According to GFN1-xTB (tight binding), CoSi2 (space group I4/mmm) (at 4 GPa) has an enthalpy relative to the P-3m1 structure of 100.2 meV/atom.